Computed values

When an In atom (with a share of the trapped electrons; neighbours O at 2.07, 2.09 and 2.20 Å; nearest metal In at 2.86 Å; 1.93 Å from the defect) at an O vacancy (charge 0; the missing O was bonded to 4 In; nearest metals In at 1.5 Å, In at 1.9 Å, In at 2.4 Å, In at 2.6 Å and In at 3.7 Å) in amorphous 10:1:1 indium-gallium-zinc oxide is calculated with r2SCAN ΔSCF (remark: not checked against measurements; a learned potential made the glass; includes a lasting rearrangement of the glass), the In 3d core-level binding energy shift relative to the In average in the defect-free film is -0.08 eV.